DFT results

optB88-vdW//rev-vdW-DF2 gives CCHCH(O)CHCC on Ru(10-11) (remark: the same calculation in rev-vdW-DF2 missed its lab check) a formation energy E_f with respect to gaseous CH4, H2O and H2 of 5.70 eV. rev-vdW-DF2 gives Rh(cyclo[CCHCHCHCH]) adsorbed on Rh(211) (remark: this method missed its lab check) an energy of formation from Rh(s), CH4(g) and H2(g) of 4.49 eV. HISS predicts that a hole-induced peroxide defect (self-trapped holes, net charge +2) in amorphous In-Ga-Zn oxide of atomic ratio In:Ga:Zn = 4:1:1 (average over VBM sites, E_F at the CBM, referenced to the pristine film) (remark: a learned potential made the glass; not checked against measurements, and a related check on crystals missed) has a formation energy in charge state +2 of 3.40 eV. optB88-vdW//rev-vdW-DF2 gives atomic Co adsorbed on Co/Si-terminated CoSi2(110) (remark: the same calculation in rev-vdW-DF2 missed its lab check) a formation energy, Co(s) reference of -1.07 eV.